First-principles data

Ti6AlBSb in P-6 by r²SCAN => electronic density of states near the Fermi level (within about 0.2 eV) 0.588 states/eV per atom